First-principles data

Compound	Space group	Functional	Result
TaTi₂S₆	P3̄1m	r2SCAN+rVV10	interband part of Im ε(ω) at a photon energy of 0.5 eV 0.19; interband part of Im ε(ω) at a photon energy of 0.75 eV 0.61; interband part of Im ε(ω) at a photon energy of 1 eV 7.3; interband part of Im ε(ω) at a photon energy of 1.25 eV 8.4; interband part of Im ε(ω) at a photon energy of 1.5 eV 9.6; interband part of Im ε(ω) at a photon energy of 2 eV 12
SnAuAgLa	F4̄3m	DFT-r2SCAN	interband part of Im ε(ω) at a photon energy of 3 eV 8.6; interband part of Im ε(ω) at a photon energy of 5 eV 7.2
IrVNbTi	F4̄3m	DFT-r2SCAN	interband part of Im ε(ω) at a photon energy of 0.5 eV 84; interband part of Im ε(ω) at a photon energy of 0.75 eV 95; interband part of Im ε(ω) at a photon energy of 1 eV 77; interband part of Im ε(ω) at a photon energy of 1.25 eV 53; interband part of Im ε(ω) at a photon energy of 1.5 eV 38; interband part of Im ε(ω) at a photon energy of 2 eV 30
PtSrBaSi	R3m	r2SCAN+rVV10	interband part of Im ε(ω) at a photon energy of 3 eV 3.1; interband part of Im ε(ω) at a photon energy of 5 eV 4.1
Ga₅RhLi	P4/mmm	DFT-r2SCAN	interband part of Im ε(ω) at a photon energy of 3 eV 14; interband part of Im ε(ω) at a photon energy of 5 eV 7.0
Al₃AuLa₃Ge₂	P6̄2m	DFT-r2SCAN	interband part of Im ε(ω) at a photon energy of 0.5 eV 32; interband part of Im ε(ω) at a photon energy of 0.75 eV 28; interband part of Im ε(ω) at a photon energy of 1 eV 33; interband part of Im ε(ω) at a photon energy of 1.25 eV 32; interband part of Im ε(ω) at a photon energy of 1.5 eV 32; interband part of Im ε(ω) at a photon energy of 2 eV 24
Mn₂O₂Se	I4/mmm	DFT-r2SCAN	interband part of Im ε(ω) at a photon energy of 0.5 eV 16; interband part of Im ε(ω) at a photon energy of 0.75 eV 3.7; interband part of Im ε(ω) at a photon energy of 1 eV 2.0; interband part of Im ε(ω) at a photon energy of 1.25 eV 3.1; interband part of Im ε(ω) at a photon energy of 1.5 eV 2.2; interband part of Im ε(ω) at a photon energy of 2 eV 1.2
BiRhBaAs	P4/nmm	r2SCAN+rVV10	interband part of Im ε(ω) at a photon energy of 3 eV 6.9; interband part of Im ε(ω) at a photon energy of 5 eV 6.7
ZnCoSc₂	Fm3̄m	DFT-r2SCAN	interband part of Im ε(ω) at a photon energy of 0.5 eV 45; interband part of Im ε(ω) at a photon energy of 0.75 eV 23; interband part of Im ε(ω) at a photon energy of 1 eV 15; interband part of Im ε(ω) at a photon energy of 1.25 eV 12; interband part of Im ε(ω) at a photon energy of 1.5 eV 8.7; interband part of Im ε(ω) at a photon energy of 2 eV 18
SmAg2Si2	I4/mmm	DFT-r2SCAN	interband part of Im ε(ω) at a photon energy of 3 eV 14; interband part of Im ε(ω) at a photon energy of 5 eV 9.4
GaIn₂Pd₂Ba	P4/mmm	DFT-r2SCAN	interband part of Im ε(ω) at a photon energy of 3 eV 7.1; interband part of Im ε(ω) at a photon energy of 5 eV 5.2
Au₄Ag₅Pt₂	P2/m	DFT-r2SCAN	interband part of Im ε(ω) at a photon energy of 0.5 eV 47; interband part of Im ε(ω) at a photon energy of 0.75 eV 37; interband part of Im ε(ω) at a photon energy of 1 eV 38; interband part of Im ε(ω) at a photon energy of 1.25 eV 28; interband part of Im ε(ω) at a photon energy of 1.5 eV 22; interband part of Im ε(ω) at a photon energy of 2 eV 16
AlMg₂Ca	Cmcm	DFT-r2SCAN	interband part of Im ε(ω) at a photon energy of 3 eV 6.6; interband part of Im ε(ω) at a photon energy of 5 eV 2.8
Np₂FeN₃	Immm	DFT-r2SCAN	interband part of Im ε(ω) at a photon energy of 3 eV 7.4; interband part of Im ε(ω) at a photon energy of 5 eV 8.4
BiIn₂La₈	C2/m	DFT-r2SCAN	interband part of Im ε(ω) at a photon energy of 0.5 eV 84; interband part of Im ε(ω) at a photon energy of 0.75 eV 59; interband part of Im ε(ω) at a photon energy of 1 eV 48; interband part of Im ε(ω) at a photon energy of 1.25 eV 38; interband part of Im ε(ω) at a photon energy of 1.5 eV 32; interband part of Im ε(ω) at a photon energy of 2 eV 21
RhCo₄Sc₅	P4/mmm	DFT-r2SCAN	interband part of Im ε(ω) at a photon energy of 3 eV 14; interband part of Im ε(ω) at a photon energy of 5 eV 12